{"formula": "ligand-exchange pathway from SiHCl3 + BCl3 to SiCl4 + BHCl2 in the gas phase", "xc": "PBE0-D3(BJ)//ωB97X-D3(BJ)", "remark": "not checked against measurements", "heat of reaction ΔH at 298 K [kJ mol⁻¹]": -11.4}
{"formula": "the gas-phase reaction Mo(CH2CHCH2)4 → MoH(CH2CHCH2)3 + CH2CCH2", "xc": "CCSD(T)//PBE0-D3(BJ)", "remark": "not checked against measurements", "ΔH_rxn at 298 K [kJ mol⁻¹]": 219.4}
{"formula": "gas-phase reaction Al(CH3CH(CH2)CH3)2F → Al(CH3CH(CH2)CH3)2 + F", "xc": "rev-vdW-DF2//PBE0-D3(BJ)", "remark": "not checked against measurements", "ΔH_rxn at 298 K [kJ mol⁻¹]": 672.0}
{"formula": "gas-phase abstraction Ru(PhEt)(chd) + CH3 → Ru(cyclo[C(CHCH3)CHCHCHCHCH])(chd) + CH4", "case": "PhEt: ethylbenzene, chd: 1,3-cyclohexadiene", "xc": "PW6B95-D3(BJ)//ωB97X-D3(BJ)", "remark": "the same calculation in ωB97M-V missed its lab check on transition metals' reaction enthalpies", "heat of reaction ΔH at 298 K [kJ mol⁻¹]": -74.5}
{"formula": "gas-phase reaction cyclo[C(CH2CH3)CH2CH2CH2CH2CH] → cyclo[C(CHCH2)CH2CH2CH2CH2CH] + H2", "xc": "r2SCAN-D4//PBE0-D3(BJ)", "remark": "not checked against measurements", "ΔH_rxn at 298 K [kJ mol⁻¹]": 111.2}
{"formula": "gas-phase reaction SiH3OC(CF3)(CHC(CF3)(O)) → Hhfac + SiH2", "case": "Hhfac: hexafluoroacetylacetone (enol)", "xc": "PBE0-D3(BJ)", "remark": "not checked against measurements", "ΔH_rxn at 298 K [kJ mol⁻¹]": 275.8, "Δ_rS(298 K, 1 bar) [J/(mol K)]": 156}
{"formula": "oxidative addition reaction IrCl(CO)3 + SiH4 → IrH(SiH3)Cl(CO)3 in the gas phase", "xc": "PBE0-D3(BJ)//ωB97X-D3(BJ)", "remark": "the same calculation in ωB97M-V missed its lab check on transition metals' reaction enthalpies", "heat of reaction ΔH at 298 K [kJ mol⁻¹]": -55.1}
{"formula": "the gas-phase reaction MoCl4 + H2 → MoHCl3 + HCl", "xc": "r2SCAN-D4//PBE0-D3(BJ)", "remark": "not checked against measurements", "heat of reaction at 298 K (ΔH, negative if exothermic) [kJ mol⁻¹]": 108.4}
{"formula": "the gas-phase reaction BH2OH → BHOH + H", "xc": "r2SCAN+rVV10//PBE0-D3(BJ)", "remark": "not checked against measurements", "ΔH_rxn at 298 K [kJ mol⁻¹]": 413.3}
{"formula": "the gas-phase reaction PtO2 → Pt + O2", "xc": "r2SCAN+rVV10//PBE0-D3(BJ)", "remark": "not checked against measurements; spin-orbit coupling is treated only roughly; a ground state's spin is unsure", "ΔH_rxn at 298 K [kJ mol⁻¹]": 354.4}
{"formula": "oxidative addition reaction RuCl2(CO)2 + HCl → RuHCl3(CO)2 in the gas phase", "xc": "CCSD(T)//ωB97X-D3(BJ)", "remark": "the same calculation in ωB97M-V missed its lab check on transition metals' reaction enthalpies", "heat of reaction ΔH at 298 K [kJ mol⁻¹]": 53.8}
{"formula": "the gas-phase abstraction MoO2Br2 + SiCl3 → MoO2Br + SiBrCl3", "xc": "r2SCAN-D4//ωB97X-D3(BJ)", "remark": "the same calculation in ωB97M-V missed its lab check on transition metals' reaction enthalpies", "heat of reaction ΔH at 298 K [kJ mol⁻¹]": -3.2}
{"formula": "the gas-phase reaction Ru(tmm)(CO)3 → Ru(CO)3 + tmm", "case": "tmm: trimethylenemethane", "xc": "r2SCAN-D4//PBE0-D3(BJ)", "remark": "not checked against measurements; a species has a lower, rearranged form", "ΔH_rxn at 298 K [kJ mol⁻¹]": 402.3}
{"formula": "ligand-exchange pathway from Ta(CH3O)5 + AlH3 to TaH(CH3O)4 + AlH2(CH3O) in the gas phase", "xc": "PW6B95-D3(BJ)//ωB97X-D3(BJ)", "remark": "not checked against measurements", "heat of reaction ΔH at 298 K [kJ mol⁻¹]": -9.6}
{"formula": "gas-phase reaction Al(CH3)2Cp → Al(cyclo[CCHCHCHCH])(CH3) + CH4", "xc": "CCSD(T)//PBE0-D3(BJ)", "remark": "not checked against measurements", "ΔH_rxn at 298 K [kJ mol⁻¹]": 200.3}
{"formula": "gas-phase reaction Al(N(CH3)2)2(dmap) → Al(CH3N(CH2)CH2CH(CH3)O)(N(CH3)2) + HN(CH3)2", "case": "dmap: 1-dimethylamino-2-propoxide", "xc": "ωB97M(2)//PBE0-D3(BJ)", "remark": "not checked against measurements", "ΔH_rxn at 298 K [kJ mol⁻¹]": 190.6}